{"compound": "Cu₄Zn₃", "space_group": "R3̄", "method": "r2SCAN", "CIELAB lightness L*": 95, "a* value": -12, "b* (CIELAB color)": 51, "metric chroma C*ab": 52}
{"compound": "Ca₂MgO₂Br₂", "space_group": "I4/mmm", "method": "r²SCAN+rVV10 shifted to the HSE06 gap", "n(E ⊥ c) at 589 nm": 1.87, "index of refraction for c-polarized light (589 nm)": 1.90}
{"compound": "Ir₃Ge₂P₂", "space_group": "P2₁/c", "method": "HSE06", "calculated VBM–CBM gap [eV]": 0.00}
{"compound": "Au3InSb", "space_group": "Cmcm", "method": "r2SCAN", "mean Au Bader volume [Å³]": 24.9, "mean In Bader volume [Å³]": 19.2, "mean Sb Bader volume [Å³]": 24.9}